| Compound | System | Functional | Remark | Calculated band center of the majority-spin Ga s states within the gap relative to E_VBM [eV] | Calculated bottom of the majority-spin gallium s level in the gap above the valence band edge [eV] | Calculated majority-spin Ga s gap-level top, E − E_VBM [eV] | Electron filling of the spin-majority Ga s-derived gap level [%] | Ga-projected weight of the majority-spin Ga s level within the bandgap [%] |
|---|---|---|---|---|---|---|---|---|
| cubic ZnS (F-43m) with a 6.25% Ga fraction on the Zn sublattice (1.6×10²¹ cm⁻³) | periodic neutral impurities, r2SCAN lattice of the undoped host, spin-orbit coupling neglected | DFT (r2SCAN) | not checked against measurements; its carriers are neither clearly free nor bound | 2.58 | 2.30 | 2.64 | 97 | 39 |